Calculated properties

Formula  Symmetry  Case  Method  Result
VSnS2Se2  P3m1, no. 156  -1% isotropic strain within the (0001) plane  PBE+D3(BJ)  lattice constant a 3.513 Å; lattice constant c 11.86 Å; density 5.131 g/cm³; mean distance to the nearest neighbour 2.511 Å; shortest distance from S to its first shell of neighbours 2.387 Å; longest distance from S to its first shell of neighbours 2.547 Å
GaS  -  sheet  r²SCAN  calculated band gap 2.81 eV
TaW3S2Se6  Pm, no. 6  -  GFN1-xTB (tight binding)  volume 18.0 Å³/atom
indium gallium copper oxide (InGaCuO4)  R3m, no. 160  +1.5% strain along [11-20], no Poisson relaxation  r²SCAN+D4  density of states within about 0.2 eV of the Fermi level 0.136 states/eV per atom; spin polarisation near the Fermi level -93.39 %; largest spin moment on one atom 0.673 μB
tantalum niobium phosphide (TaNb2P3)  I4/mmm, no. 139  -  LAK  volume 16.6 Å³/atom
SrPbHf2O6  I-42m  on the lattice of SrPbTi2O6  WC  calculated smallest direct gap 3.467 eV
L12 Au3Pd  Pm-3m  -  r²SCAN  Poisson's ratio (Hill average) 0.425; longitudinal speed of sound in a polycrystal 3.378 km/s; transverse speed of sound in a polycrystal 1.217 km/s; elastic Debye temperature 159.7 K
LiCuAg6O4  C2  +2% biaxial strain in the (010) plane  LDA+U  calculated smallest direct gap 0.477 eV
In2GaP2Bi  P3m1, no. 156  -  PET-MAD-S 1.6 (machine-learned potential)  lowest optical phonon at the zone centre (negative if imaginary) 40.09 cm⁻¹
barium chromium antimonide (BaCrSb2)  I4/mmm, no. 139  4.5 GPa  GGA-PBEsol  density of states within about 0.2 eV of the Fermi level 0.676 states/eV per atom; largest spin moment on one atom 2.891 μB
PdNiSi2  Pmn21  -  MACE-MPA-0 (machine-learned potential)  volume 13.5 Å³/atom
tungsten tin sulfide (WSnS4)  I-4, no. 82  -  GGA-PBEsol  volume 27.2 Å³/atom